freestanding HfO2 membrane with (-101) faces and 8 cation layers, derived from the monoclinic P21/c polymorph, with 3 H2O taken up on each face per 35 Å² cell by r²SCAN+rVV10 (remark: not checked against measurements) -> surface relaxation of the metal-layer spacing d_1,2 compared with the bulk crystal (first layer outermost, mean of both surfaces) 3.4 %, surface relaxation of the metal-layer spacing d_2,3 compared with the bulk crystal (first layer outermost, mean of both surfaces) 1.0 %, surface relaxation of the metal-layer spacing d_3,4 compared with the bulk crystal (first layer outermost, mean of both surfaces) 0.2 %, surface relaxation of the metal-layer spacing d_4,5 compared with the bulk crystal (first layer outermost, mean of both surfaces) 0.8 %